Relaxed structures from a DFT study of Al(CH3CH(CH2)CH3)3 adsorbed on Al-terminated θ-CuAl2(001) precovered with 1.6 Me-amd per nm²

They can include metastable forms and reference structures, such as a clean host or a free molecule. Learned potentials proposed many of the starting structures, and made any amorphous part.

A slab (Al81C24Cu30H54N6), relaxed in rev-vdW-DF2 with the first 60 atoms held:
195
Lattice="13.5152 0 0 0 13.5152 0 0 0 27.5" pbc="T T F"
Al 2.275 0.068 6
Al 5.474 0.428 6
Al 13.447 2.275 6
Al 3.131 2.635 6
Al 7.681 2.771 6
Al 10.88 3.131 6
Al 5.338 4.978 6
Al 8.537 5.338 6
Al 13.087 5.474 6
Al 2.771 5.834 6
Al 10.744 7.681 6
Al 0.428 8.041 6
Al 4.978 8.177 6
Al 8.177 8.537 6
Al 2.635 10.384 6
Al 5.834 10.744 6
Al 10.384 10.88 6
Al 0.068 11.24 6
Al 8.041 13.087 6
Al 11.24 13.447 6
Cu 0 0 7.218
Cu 9.461 1.352 7.218
Cu 5.406 2.703 7.218
Cu 1.352 4.055 7.218
Cu 10.812 5.406 7.218
Cu 6.758 6.758 7.218
Cu 2.703 8.109 7.218
Cu 12.164 9.461 7.218
Cu 8.109 10.812 7.218
Cu 4.055 12.164 7.218
Al 3.987 0.924 8.435
Al 7.186 1.284 8.435
Al 11.736 1.419 8.435
Al 1.419 1.779 8.435
Al 9.393 3.627 8.435
Al 12.591 3.987 8.435
Al 3.627 4.122 8.435
Al 6.826 4.482 8.435
Al 1.284 6.33 8.435
Al 4.482 6.69 8.435
Al 9.033 6.826 8.435
Al 12.232 7.186 8.435
Al 6.69 9.033 8.435
Al 9.889 9.393 8.435
Al 0.924 9.529 8.435
Al 4.122 9.889 8.435
Al 12.096 11.736 8.435
Al 1.779 12.096 8.435
Al 6.33 12.232 8.435
Al 9.529 12.591 8.435
Cu 0 0 9.653
Cu 9.461 1.352 9.653
Cu 5.406 2.703 9.653
Cu 1.352 4.055 9.653
Cu 10.812 5.406 9.653
Cu 6.758 6.758 9.653
Cu 2.703 8.109 9.653
Cu 12.164 9.461 9.653
Cu 8.109 10.812 9.653
Cu 4.055 12.164 9.653
Al 2.261 0.07 10.823
Al 5.45 0.404 10.845
Al 13.459 2.306 10.838
Al 3.107 2.606 10.779
Al 7.701 2.785 10.802
Al 10.902 3.133 10.792
Al 5.334 4.979 10.795
Al 8.582 5.317 10.838
Al 13.111 5.478 10.806
Al 2.776 5.842 10.839
Al 10.758 7.655 10.809
Al 0.433 8.027 10.818
Al 5.003 8.217 10.751
Al 8.24 8.511 10.761
Al 2.572 10.394 10.754
Al 5.846 10.782 10.82
Al 0.056 11.228 10.776
Al 8.011 13.087 10.802
Al 11.232 13.433 10.808
Al 10.38 10.857 10.863
Cu 0.029 0.045 12.145
Cu 5.411 2.64 12.122
Cu 6.851 6.708 12.113
Cu 2.691 8.095 12.1
Cu 12.181 9.447 12.148
Cu 9.43 1.392 12.169
Cu 1.377 4.119 12.159
Cu 10.877 5.362 12.152
Cu 8.097 10.81 12.168
Cu 4.02 12.182 12.169
Al 11.778 1.632 12.941
Al 4.134 9.835 12.939
Al 3.672 1.024 13.028
Al 7.078 0.978 13.006
Al 3.713 4.182 13.004
Al 6.99 4.353 12.969
Al 4.559 6.683 13.037
Al 12.425 7.113 12.96
Al 6.634 8.973 12.965
Al 9.813 9.093 13.019
Al 1.643 11.811 12.984
Al 9.615 12.567 13.048
Al 12.097 11.756 13.063
Al 1.165 1.964 13.409
Al 9.583 3.627 13.378
Al 12.744 4.171 13.395
Al 1.485 6.351 13.383
Al 9.038 6.517 13.396
Al 0.877 9.245 13.386
Al 6.132 11.79 13.484
H 4.392 9.947 15.229
H 1.179 0.067 15.335
N 0.683 2.101 15.303
N 9.733 3.909 15.316
N 13.085 4.159 15.335
N 8.919 6.103 15.306
N 1.83 6.692 15.291
N 0.774 8.78 15.284
H 10.37 1.921 15.41
H 7.955 7.958 15.405
H 12.775 10.218 15.397
H 4.858 2.718 15.495
H 2.588 4.748 15.472
H 11.959 5.918 15.477
H 6.866 10.544 15.51
Al 6.777 13.474 15.509
H 9.333 0.039 15.619
C 6.052 11.282 15.637
H 3.36 12.156 15.725
H 7.297 2.839 15.848
C 1.392 7.784 15.936
C 0.152 3.132 15.976
C 9.33 5.009 15.967
C 1.01 0.883 16.055
C 10.153 2.749 16.1
C 12.532 5.25 16.137
C 2.521 5.668 16.071
C 8.347 7.197 16.096
C 13.494 9.729 16.072
C 4.775 10.541 16.089
H 11.102 12.076 16.221
H 4.378 0.495 16.303
H 3.556 5.966 16.32
H 8.833 11.089 16.371
C 8.588 13.253 16.38
C 5.253 2.45 16.497
H 0.587 10.526 16.535
C 3.644 11.463 16.532
C 5.362 0.92 16.561
C 6.601 3.142 16.648
H 6.494 4.239 16.584
H 13.319 5.855 16.61
H 6.38 11.794 16.571
H 0.183 0.571 16.715
H 1.931 0.983 16.656
H 11.072 2.94 16.675
H 7.51 6.856 16.73
H 9.094 7.7 16.736
H 9.37 2.405 16.79
H 5.87 8.799 16.819
H 2.754 10.87 16.794
H 11.856 4.889 16.926
H 12.908 9.224 16.857
H 1.994 5.416 17.007
C 9.078 11.945 17.031
H 8.64 0.53 17.155
C 5.12 9.52 17.18
C 10.604 11.957 17.197
H 3.265 2.572 17.391
C 1.57 7.889 17.436
H 3.931 12.055 17.416
C 0.191 3.1 17.489
H 4.207 4.079 17.532
C 9.319 5.056 17.479
H 4.226 8.956 17.49
H 5.548 0.623 17.618
H 7.06 2.895 17.623
C 4.274 2.979 17.551
H 2.525 7.45 17.749
H 10.972 11.024 17.66
H 1.106 2.613 17.845
H 9.829 5.963 17.834
H 1.548 8.932 17.765
H 10.912 12.799 17.841
H 12.855 2.526 17.893
H 0.148 4.105 17.922
H 9.799 4.186 17.934
H 8.286 5.102 17.855
H 0.772 7.352 17.976
H 5.53 10.02 18.073
H 7.319 11.727 18.34
C 8.419 11.712 18.393
H 4.601 2.679 18.561
H 8.72 10.746 18.83
H 8.72 12.508 19.096

A slab (Al81C24Cu30H54N6), relaxed in rev-vdW-DF2 with the first 60 atoms held:
195
Lattice="13.5152 0 0 0 13.5152 0 0 0 27.5" pbc="T T F"
Al 2.275 0.068 6
Al 5.474 0.428 6
Al 13.447 2.275 6
Al 3.131 2.635 6
Al 7.681 2.771 6
Al 10.88 3.131 6
Al 5.338 4.978 6
Al 8.537 5.338 6
Al 13.087 5.474 6
Al 2.771 5.834 6
Al 10.744 7.681 6
Al 0.428 8.041 6
Al 4.978 8.177 6
Al 8.177 8.537 6
Al 2.635 10.384 6
Al 5.834 10.744 6
Al 10.384 10.88 6
Al 0.068 11.24 6
Al 8.041 13.087 6
Al 11.24 13.447 6
Cu 0 0 7.218
Cu 9.461 1.352 7.218
Cu 5.406 2.703 7.218
Cu 1.352 4.055 7.218
Cu 10.812 5.406 7.218
Cu 6.758 6.758 7.218
Cu 2.703 8.109 7.218
Cu 12.164 9.461 7.218
Cu 8.109 10.812 7.218
Cu 4.055 12.164 7.218
Al 3.987 0.924 8.435
Al 7.186 1.284 8.435
Al 11.736 1.419 8.435
Al 1.419 1.779 8.435
Al 9.393 3.627 8.435
Al 12.591 3.987 8.435
Al 3.627 4.122 8.435
Al 6.826 4.482 8.435
Al 1.284 6.33 8.435
Al 4.482 6.69 8.435
Al 9.033 6.826 8.435
Al 12.232 7.186 8.435
Al 6.69 9.033 8.435
Al 9.889 9.393 8.435
Al 0.924 9.529 8.435
Al 4.122 9.889 8.435
Al 12.096 11.736 8.435
Al 1.779 12.096 8.435
Al 6.33 12.232 8.435
Al 9.529 12.591 8.435
Cu 0 0 9.653
Cu 9.461 1.352 9.653
Cu 5.406 2.703 9.653
Cu 1.352 4.055 9.653
Cu 10.812 5.406 9.653
Cu 6.758 6.758 9.653
Cu 2.703 8.109 9.653
Cu 12.164 9.461 9.653
Cu 8.109 10.812 9.653
Cu 4.055 12.164 9.653
Al 2.266 0.071 10.822
Al 5.474 0.43 10.842
Al 3.106 2.634 10.779
Al 7.663 2.789 10.803
Al 10.915 3.125 10.822
Al 5.335 4.991 10.827
Al 8.526 5.316 10.782
Al 13.106 5.486 10.804
Al 2.788 5.836 10.813
Al 10.764 7.669 10.813
Al 0.456 8.033 10.841
Al 4.99 8.195 10.822
Al 8.223 8.521 10.785
Al 2.607 10.386 10.77
Al 10.38 10.919 10.814
Al 0.069 11.238 10.819
Al 8.033 13.084 10.84
Al 11.223 13.448 10.797
Al 13.467 2.283 10.854
Al 5.848 10.799 10.868
Cu 9.429 1.389 12.112
Cu 10.844 5.354 12.143
Cu 6.765 6.751 12.098
Cu 8.123 10.81 12.123
Cu 0.029 0.002 12.169
Cu 5.407 2.716 12.154
Cu 1.333 4.112 12.165
Cu 2.76 8.06 12.152
Cu 12.227 9.478 12.156
Cu 4.099 12.236 12.191
Al 3.619 1.091 13.005
Al 7.107 1.119 13.019
Al 11.727 1.533 12.991
Al 9.133 3.719 13.015
Al 3.669 4.284 12.972
Al 12.403 7.114 12.957
Al 6.669 9.043 13.011
Al 9.902 9.29 13.027
Al 4.162 9.904 12.998
Al 1.712 11.803 13.01
Al 11.872 11.824 13.004
Al 9.042 6.81 13.074
Al 12.636 4.085 13.335
Al 9.297 12.713 13.318
Al 6.594 4.628 13.383
Al 1.477 6.326 13.379
Al 4.621 6.812 13.368
Al 0.936 9.225 13.401
Al 1.084 1.965 13.462
Al 6.416 12.078 13.56
H 4.069 12.496 15.093
N 12.769 4.064 15.29
N 6.26 4.879 15.291
H 11.381 5.628 15.271
N 1.633 6.586 15.32
N 5.051 6.884 15.284
N 0.784 8.77 15.301
N 0.637 2.177 15.364
H 2.222 4.582 15.443
H 3.832 8.576 15.444
H 9.732 10.048 15.395
H 13.189 10.547 15.372
H 1.689 0.374 15.528
H 6.96 2.911 15.453
H 5.762 10.589 15.502
C 5.989 11.661 15.634
Al 8.337 12.172 15.712
H 5.603 0.876 15.774
H 9.426 1.625 15.911
C 5.76 5.945 15.931
H 10.932 13.11 15.943
C 13.438 3.133 15.985
C 11.964 5.056 16.008
C 1.216 7.688 15.966
C 4.69 12.423 16.006
C 6.821 3.791 16.1
C 2.112 5.45 16.108
H 9.807 7.737 16.144
C 4.53 8.002 16.07
C 0.131 9.835 16.075
C 1.201 1.105 16.191
H 7.637 8.942 16.281
C 9.195 10.438 16.29
H 11.76 1.081 16.408
H 5.328 8.693 16.394
C 4.97 0.329 16.491
H 7.813 4.042 16.515
H 4.034 0.895 16.608
H 3.102 5.643 16.557
H 12.587 5.778 16.565
H 6.576 11.653 16.587
C 10.969 0.381 16.717
H 11.245 4.594 16.704
H 12.84 9.446 16.718
H 0.845 10.405 16.696
H 3.571 10.661 16.657
H 0.426 0.572 16.767
C 9.622 1.094 16.866
H 1.968 1.474 16.893
H 6.149 3.493 16.922
H 1.412 5.173 16.909
H 3.982 7.67 16.968
C 8.465 9.259 16.951
H 10.011 10.766 16.972
C 3.87 11.647 17.045
C 8.473 0.101 17.1
C 9.401 8.053 17.119
H 7.535 0.668 17.196
H 2.951 12.196 17.314
C 5.985 6.087 17.419
H 5.484 0.318 17.465
C 13.415 3.133 17.496
C 1.197 7.728 17.478
H 8.888 7.188 17.574
H 6.883 5.549 17.74
H 6.099 7.139 17.702
H 11.268 13.419 17.668
H 10.449 2.916 17.781
H 10.252 8.323 17.77
H 1.51 8.715 17.841
H 12.835 2.281 17.881
H 0.921 3.026 17.89
H 12.981 4.048 17.908
H 1.851 6.975 17.925
H 0.175 7.556 17.856
C 9.695 2.139 17.985
H 5.131 5.681 17.989
H 4.452 11.489 17.971
H 8.724 2.639 18.125
H 8.627 13.115 18.08
H 7.142 10.472 18.223
C 7.873 9.653 18.308
H 7.37 8.803 18.797
H 9.957 1.656 18.942
H 8.674 9.996 18.984

A slab (Al81C24Cu30H54N6), relaxed in rev-vdW-DF2 with the first 60 atoms held:
195
Lattice="13.5152 0 0 0 13.5152 0 0 0 27.5" pbc="T T F"
Al 2.275 0.068 6
Al 5.474 0.428 6
Al 13.447 2.275 6
Al 3.131 2.635 6
Al 7.681 2.771 6
Al 10.88 3.131 6
Al 5.338 4.978 6
Al 8.537 5.338 6
Al 13.087 5.474 6
Al 2.771 5.834 6
Al 10.744 7.681 6
Al 0.428 8.041 6
Al 4.978 8.177 6
Al 8.177 8.537 6
Al 2.635 10.384 6
Al 5.834 10.744 6
Al 10.384 10.88 6
Al 0.068 11.24 6
Al 8.041 13.087 6
Al 11.24 13.447 6
Cu 0 0 7.218
Cu 9.461 1.352 7.218
Cu 5.406 2.703 7.218
Cu 1.352 4.055 7.218
Cu 10.812 5.406 7.218
Cu 6.758 6.758 7.218
Cu 2.703 8.109 7.218
Cu 12.164 9.461 7.218
Cu 8.109 10.812 7.218
Cu 4.055 12.164 7.218
Al 3.987 0.924 8.435
Al 7.186 1.284 8.435
Al 11.736 1.419 8.435
Al 1.419 1.779 8.435
Al 9.393 3.627 8.435
Al 12.591 3.987 8.435
Al 3.627 4.122 8.435
Al 6.826 4.482 8.435
Al 1.284 6.33 8.435
Al 4.482 6.69 8.435
Al 9.033 6.826 8.435
Al 12.232 7.186 8.435
Al 6.69 9.033 8.435
Al 9.889 9.393 8.435
Al 0.924 9.529 8.435
Al 4.122 9.889 8.435
Al 12.096 11.736 8.435
Al 1.779 12.096 8.435
Al 6.33 12.232 8.435
Al 9.529 12.591 8.435
Cu 0 0 9.653
Cu 9.461 1.352 9.653
Cu 5.406 2.703 9.653
Cu 1.352 4.055 9.653
Cu 10.812 5.406 9.653
Cu 6.758 6.758 9.653
Cu 2.703 8.109 9.653
Cu 12.164 9.461 9.653
Cu 8.109 10.812 9.653
Cu 4.055 12.164 9.653
Al 2.263 0.101 10.805
Al 13.461 2.297 10.84
Al 3.109 2.649 10.788
Al 7.668 2.815 10.784
Al 10.914 3.136 10.815
Al 5.329 5.003 10.827
Al 8.525 5.332 10.789
Al 13.106 5.491 10.784
Al 2.785 5.846 10.81
Al 10.76 7.669 10.817
Al 0.465 8.033 10.835
Al 4.984 8.169 10.848
Al 8.222 8.522 10.79
Al 2.608 10.381 10.779
Al 5.828 10.738 10.789
Al 10.416 10.911 10.797
Al 0.091 11.227 10.77
Al 7.99 13.104 10.804
Al 11.25 13.457 10.798
Al 5.426 0.448 10.878
Cu 9.428 1.39 12.122
Cu 10.84 5.366 12.143
Cu 6.763 6.773 12.107
Cu 12.231 9.449 12.143
Cu 8.155 10.838 12.114
Cu 3.993 12.239 12.145
Cu 0.047 0.036 12.151
Cu 5.393 2.738 12.152
Cu 1.329 4.126 12.156
Cu 2.766 8.094 12.169
Al 12.435 7.09 12.94
Al 3.617 1.091 13.032
Al 7.131 1.222 13.043
Al 11.743 1.567 12.971
Al 9.124 3.728 13.007
Al 3.658 4.297 12.971
Al 6.687 9.098 13.032
Al 9.905 9.303 13.019
Al 4.195 9.955 13.012
Al 1.661 11.791 12.995
Al 9.63 12.606 13.033
Al 9.039 6.822 13.087
Al 12.101 11.754 13.053
Al 6.306 12.213 13.127
Al 12.642 4.118 13.335
Al 1.085 1.993 13.447
Al 6.587 4.639 13.382
Al 1.507 6.325 13.387
Al 4.608 6.806 13.356
Al 0.908 9.21 13.421
N 0.624 2.184 15.345
N 12.777 4.085 15.289
N 6.246 4.904 15.291
H 11.411 5.668 15.288
N 1.664 6.574 15.33
N 5.063 6.924 15.262
N 0.759 8.737 15.323
H 8.518 0.085 15.441
H 3.807 8.589 15.43
H 13.055 10.438 15.415
H 1.585 0.328 15.485
H 6.822 2.902 15.496
H 2.274 4.575 15.454
H 3.624 12.3 15.596
H 9.78 2.219 15.714
H 8.985 10.19 15.767
C 5.783 5.999 15.914
C 13.433 3.138 15.974
C 11.993 5.086 16.017
C 1.235 7.666 15.981
C 4.578 8.076 16.022
C 6.764 3.809 16.119
C 2.163 5.445 16.118
C 0.049 9.752 16.109
C 1.186 1.101 16.158
H 5.38 8.81 16.217
H 8.393 8.591 16.262
H 5.392 0.422 16.414
H 10.121 8.978 16.407
H 4.4 10.934 16.42
H 9.635 12.626 16.402
H 11.033 1.281 16.548
H 7.783 4.005 16.499
C 9.106 9.394 16.522
C 8.726 13.255 16.474
H 3.155 5.649 16.555
H 12.634 5.797 16.569
C 3.686 11.766 16.559
C 10.103 1.856 16.704
H 11.276 4.633 16.72
H 0.726 10.364 16.731
H 0.429 0.625 16.803
H 2.026 1.443 16.789
H 12.791 9.308 16.758
H 2.696 11.327 16.769
H 1.472 5.163 16.927
H 6.098 3.581 16.968
H 4.125 7.788 16.986
Al 7.149 12.241 17.106
C 9.036 0.97 17.348
H 10.335 2.731 17.335
C 5.501 13.332 17.336
H 8.114 1.577 17.444
C 6.078 6.192 17.384
C 13.393 3.112 17.485
C 1.257 7.71 17.493
H 6.237 7.253 17.615
H 6.974 5.64 17.685
C 4.152 12.686 17.686
H 12.754 2.289 17.842
H 1.506 8.718 17.847
H 6.691 9.745 17.783
H 3.394 13.488 17.792
H 0.883 2.935 17.891
H 13.006 4.043 17.908
H 1.985 7.01 17.915
H 0.267 7.455 17.909
C 8.854 9.914 17.936
H 5.242 5.841 18.014
H 5.774 0.551 18.126
C 7.442 10.513 18.05
H 9.591 10.717 18.136
H 10.373 13.44 18.711
C 9.463 0.549 18.758
H 8.397 7.967 18.8
H 10.122 8.4 18.887
C 9.098 8.803 18.963
H 4.858 11.059 18.961
C 4.189 11.933 19.019
H 7.227 10.755 19.113
H 3.187 11.567 19.294
H 8.684 13.469 19.266
H 9.681 1.42 19.396
H 4.548 12.578 19.837
H 8.95 9.167 19.991

A slab (Al81C24Cu30H54N6), relaxed in rev-vdW-DF2 with the first 60 atoms held:
195
Lattice="13.5152 0 0 0 13.5152 0 0 0 35" pbc="T T F"
Al 2.275 0.068 6
Al 5.474 0.428 6
Al 13.447 2.275 6
Al 3.131 2.635 6
Al 7.681 2.771 6
Al 10.88 3.131 6
Al 5.338 4.978 6
Al 8.537 5.338 6
Al 13.087 5.474 6
Al 2.771 5.834 6
Al 10.744 7.681 6
Al 0.428 8.041 6
Al 4.978 8.177 6
Al 8.177 8.537 6
Al 2.635 10.384 6
Al 5.834 10.744 6
Al 10.384 10.88 6
Al 0.068 11.24 6
Al 8.041 13.087 6
Al 11.24 13.447 6
Cu 0 0 7.218
Cu 9.461 1.352 7.218
Cu 5.406 2.703 7.218
Cu 1.352 4.055 7.218
Cu 10.812 5.406 7.218
Cu 6.758 6.758 7.218
Cu 2.703 8.109 7.218
Cu 12.164 9.461 7.218
Cu 8.109 10.812 7.218
Cu 4.055 12.164 7.218
Al 3.987 0.924 8.435
Al 7.186 1.284 8.435
Al 11.736 1.419 8.435
Al 1.419 1.779 8.435
Al 9.393 3.627 8.435
Al 12.591 3.987 8.435
Al 3.627 4.122 8.435
Al 6.826 4.482 8.435
Al 1.284 6.33 8.435
Al 4.482 6.69 8.435
Al 9.033 6.826 8.435
Al 12.232 7.186 8.435
Al 6.69 9.033 8.435
Al 9.889 9.393 8.435
Al 0.924 9.529 8.435
Al 4.122 9.889 8.435
Al 12.096 11.736 8.435
Al 1.779 12.096 8.435
Al 6.33 12.232 8.435
Al 9.529 12.591 8.435
Cu 0 0 9.653
Cu 9.461 1.352 9.653
Cu 5.406 2.703 9.653
Cu 1.352 4.055 9.653
Cu 10.812 5.406 9.653
Cu 6.758 6.758 9.653
Cu 2.703 8.109 9.653
Cu 12.164 9.461 9.653
Cu 8.109 10.812 9.653
Cu 4.055 12.164 9.653
Al 2.262 0.095 10.814
Al 13.461 2.292 10.839
Al 3.11 2.643 10.786
Al 7.668 2.811 10.787
Al 10.915 3.137 10.822
Al 5.334 4.999 10.826
Al 8.524 5.329 10.788
Al 13.107 5.494 10.781
Al 2.79 5.842 10.804
Al 10.762 7.674 10.829
Al 0.462 8.035 10.836
Al 4.983 8.164 10.846
Al 8.222 8.524 10.799
Al 2.611 10.379 10.781
Al 5.822 10.725 10.782
Al 10.408 10.901 10.81
Al 0.091 11.223 10.776
Al 7.996 13.107 10.798
Al 11.242 13.448 10.8
Al 5.43 0.452 10.877
Cu 9.435 1.395 12.121
Cu 1.336 4.118 12.15
Cu 10.836 5.367 12.144
Cu 6.763 6.772 12.109
Cu 8.144 10.83 12.11
Cu 3.999 12.235 12.149
Cu 0.045 0.018 12.15
Cu 5.401 2.736 12.154
Cu 2.765 8.084 12.164
Cu 12.23 9.45 12.154
Al 12.433 7.087 12.946
Al 3.632 1.09 13.03
Al 11.748 1.55 12.966
Al 9.117 3.731 13.011
Al 3.664 4.298 12.964
Al 6.676 9.093 13.032
Al 4.185 9.949 13.021
Al 1.665 11.777 13.004
Al 12.061 11.761 13.046
Al 7.151 1.23 13.06
Al 9.039 6.832 13.087
Al 9.902 9.323 13.066
Al 6.322 12.243 13.081
Al 9.577 12.617 13.066
Al 12.651 4.107 13.311
Al 1.105 1.977 13.43
Al 6.58 4.646 13.389
Al 1.505 6.309 13.376
Al 4.603 6.811 13.357
Al 0.919 9.189 13.426
N 0.613 2.134 15.326
N 12.728 4.008 15.266
N 6.221 4.908 15.297
H 11.338 5.57 15.267
N 1.636 6.526 15.322
N 5.035 6.926 15.268
N 0.808 8.719 15.334
H 1.634 0.308 15.438
H 2.21 4.515 15.422
H 3.779 8.592 15.436
H 13.213 10.491 15.443
H 6.767 2.898 15.492
C 13.352 3.035 15.947
C 5.75 5.999 15.921
C 11.858 4.933 15.996
C 1.233 7.622 15.981
C 4.54 8.07 16.034
C 1.153 1.025 16.12
C 6.71 3.798 16.123
C 2.095 5.374 16.1
C 0.19 9.787 16.13
H 5.336 8.801 16.262
H 7.725 3.976 16.523
H 11.086 4.41 16.587
H 3.08 5.555 16.566
H 0.367 0.483 16.674
H 12.429 5.598 16.668
H 0.933 10.366 16.708
H 1.929 1.359 16.832
H 12.934 9.402 16.817
H 1.38 5.084 16.886
H 6.025 3.572 16.956
H 4.069 7.764 16.984
C 13.143 2.909 17.437
C 6.034 6.199 17.393
C 1.223 7.625 17.494
H 4.46 12.487 17.474
H 12.338 2.181 17.643
H 6.268 7.254 17.593
H 3.257 10.323 17.648
H 6.881 5.593 17.726
H 0.532 2.544 17.938
H 12.853 3.86 17.895
H 1.969 6.94 17.911
H 0.235 7.315 17.876
H 1.422 8.628 17.886
H 2.741 12.73 17.862
H 5.163 5.937 18.018
C 3.691 12.325 18.245
H 5.703 10.548 18.432
C 3.551 10.84 18.585
H 4.823 9.127 18.982
C 4.874 10.226 19.092
H 3.972 12.913 19.135
H 1.452 10.974 19.231
C 2.428 10.626 19.608
H 2.327 9.566 19.89
H 7.992 12.53 19.879
H 6.784 8.088 20.118
H 4.207 7.647 20.426
H 2.634 11.201 20.533
H 7.943 10.898 20.585
C 8.172 11.959 20.805
H 5.621 13.182 20.789
H 7.141 6.512 20.859
Al 5.354 10.617 20.985
H 9.248 12.007 21.031
H 4.617 6.065 21.128
C 6.942 7.571 21.081
C 4.47 7.131 21.363
H 7.621 1.091 21.468
H 7.847 7.993 21.545
C 5.818 12.446 21.59
H 3.606 7.211 22.041
C 5.726 7.737 21.997
C 7.317 12.508 21.954
C 7.764 0.411 22.323
C 5.523 9.214 22.381
H 5.213 12.767 22.458
H 8.828 0.443 22.608
H 7.488 11.863 22.837
H 5.93 7.158 22.918
H 4.631 9.307 23.035
H 6.364 9.541 23.024
H 7.174 0.803 23.165

A slab (Al81C24Cu30H54N6), relaxed in rev-vdW-DF2 with the first 60 atoms held:
195
Lattice="13.5152 0 0 0 13.5152 0 0 0 35" pbc="T T F"
Al 2.275 0.068 6
Al 5.474 0.428 6
Al 13.447 2.275 6
Al 3.131 2.635 6
Al 7.681 2.771 6
Al 10.88 3.131 6
Al 5.338 4.978 6
Al 8.537 5.338 6
Al 13.087 5.474 6
Al 2.771 5.834 6
Al 10.744 7.681 6
Al 0.428 8.041 6
Al 4.978 8.177 6
Al 8.177 8.537 6
Al 2.635 10.384 6
Al 5.834 10.744 6
Al 10.384 10.88 6
Al 0.068 11.24 6
Al 8.041 13.087 6
Al 11.24 13.447 6
Cu 0 0 7.218
Cu 9.461 1.352 7.218
Cu 5.406 2.703 7.218
Cu 1.352 4.055 7.218
Cu 10.812 5.406 7.218
Cu 6.758 6.758 7.218
Cu 2.703 8.109 7.218
Cu 12.164 9.461 7.218
Cu 8.109 10.812 7.218
Cu 4.055 12.164 7.218
Al 3.987 0.924 8.435
Al 7.186 1.284 8.435
Al 11.736 1.419 8.435
Al 1.419 1.779 8.435
Al 9.393 3.627 8.435
Al 12.591 3.987 8.435
Al 3.627 4.122 8.435
Al 6.826 4.482 8.435
Al 1.284 6.33 8.435
Al 4.482 6.69 8.435
Al 9.033 6.826 8.435
Al 12.232 7.186 8.435
Al 6.69 9.033 8.435
Al 9.889 9.393 8.435
Al 0.924 9.529 8.435
Al 4.122 9.889 8.435
Al 12.096 11.736 8.435
Al 1.779 12.096 8.435
Al 6.33 12.232 8.435
Al 9.529 12.591 8.435
Cu 0 0 9.653
Cu 9.461 1.352 9.653
Cu 5.406 2.703 9.653
Cu 1.352 4.055 9.653
Cu 10.812 5.406 9.653
Cu 6.758 6.758 9.653
Cu 2.703 8.109 9.653
Cu 12.164 9.461 9.653
Cu 8.109 10.812 9.653
Cu 4.055 12.164 9.653
Al 2.262 0.095 10.809
Al 13.463 2.292 10.842
Al 3.111 2.645 10.787
Al 7.665 2.808 10.788
Al 10.916 3.136 10.826
Al 5.331 4.998 10.828
Al 8.522 5.326 10.787
Al 13.106 5.493 10.784
Al 2.786 5.843 10.807
Al 10.759 7.674 10.826
Al 0.462 8.034 10.839
Al 4.982 8.165 10.844
Al 8.219 8.525 10.798
Al 2.613 10.379 10.779
Al 5.823 10.729 10.784
Al 10.405 10.897 10.811
Al 0.091 11.222 10.775
Al 7.992 13.107 10.796
Al 11.24 13.445 10.792
Al 5.427 0.455 10.881
Cu 0.044 0.015 12.149
Cu 9.435 1.396 12.12
Cu 10.833 5.367 12.144
Cu 6.761 6.766 12.11
Cu 8.143 10.83 12.112
Cu 4.001 12.236 12.15
Cu 5.397 2.734 12.157
Cu 1.332 4.116 12.153
Cu 2.762 8.085 12.165
Cu 12.227 9.452 12.154
Al 12.425 7.091 12.946
Al 3.626 1.086 13.031
Al 11.747 1.538 12.964
Al 9.115 3.728 13.01
Al 3.661 4.298 12.965
Al 6.677 9.089 13.03
Al 4.188 9.949 13.015
Al 1.666 11.776 12.998
Al 12.056 11.763 13.043
Al 7.152 1.229 13.058
Al 9.038 6.833 13.085
Al 9.901 9.324 13.064
Al 6.322 12.241 13.086
Al 9.571 12.62 13.066
Al 12.643 4.1 13.303
Al 4.599 6.808 13.348
Al 1.102 1.974 13.432
Al 6.576 4.636 13.386
Al 1.493 6.312 13.371
Al 0.916 9.193 13.424
N 0.589 2.12 15.325
N 12.716 4.006 15.259
N 6.21 4.896 15.296
H 11.335 5.577 15.257
N 1.625 6.527 15.319
N 5.026 6.921 15.261
N 0.81 8.727 15.333
H 1.559 0.266 15.428
H 2.19 4.513 15.411
H 3.778 8.592 15.421
H 6.725 2.878 15.511
H 13.248 10.52 15.452
C 13.33 3.027 15.941
C 5.735 5.988 15.916
C 11.852 4.938 15.987
C 1.227 7.625 15.979
C 4.531 8.065 16.025
C 1.086 0.986 16.113
C 6.7 3.791 16.127
C 2.078 5.369 16.092
C 0.207 9.799 16.134
H 5.33 8.795 16.254
H 7.728 3.959 16.498
H 0.274 0.458 16.64
H 11.078 4.422 16.58
H 3.062 5.544 16.562
H 12.429 5.602 16.658
H 0.956 10.358 16.724
H 1.856 1.286 16.845
H 12.939 9.422 16.812
H 1.358 5.077 16.874
H 6.036 3.591 16.983
H 4.051 7.761 16.969
C 13.098 2.898 17.428
C 6.011 6.186 17.388
C 1.221 7.635 17.492
H 12.254 2.21 17.616
H 6.218 7.241 17.602
H 6.871 5.595 17.719
H 0.461 2.487 17.938
H 12.848 3.859 17.889
H 1.911 6.897 17.913
H 0.211 7.408 17.876
H 1.499 8.622 17.881
H 5.143 5.896 18.005
H 8.369 0.267 18.915
H 4.095 9.071 19.054
H 6.689 8.888 19.413
H 7.264 12.502 19.452
H 6.79 0.69 19.621
C 7.64 13.51 19.694
H 3.868 7.589 20.022
H 5.47 11.04 20.028
C 3.971 8.686 20.08
H 6.384 7.388 20.327
C 6.458 8.483 20.413
H 10.239 12.843 20.414
H 3.03 9.095 20.48
C 5.163 9.101 20.949
H 9.151 11.55 20.948
C 5.293 10.63 21.041
C 8.274 0.032 21.086
H 7.317 8.706 21.067
H 8.664 1.056 21.242
C 9.467 12.59 21.158
H 4.322 11.069 21.351
H 4.992 8.698 21.966
H 6.376 0.39 22.085
H 9.936 12.599 22.154
C 7.249 13.236 22.199
Al 6.648 11.343 22.297
H 7.695 13.491 23.179
H 6.937 9.181 23.685
H 8.418 10.14 23.735
C 7.315 10.216 23.786
H 5.019 11.685 24.507
H 4.866 9.993 25.037
C 6.902 10.761 25.169
C 5.382 10.945 25.244
H 7.368 11.756 25.305
H 6.938 8.858 26.218
H 5.059 11.296 26.236
H 8.481 9.737 26.274
C 7.389 9.86 26.307
H 7.119 10.264 27.295
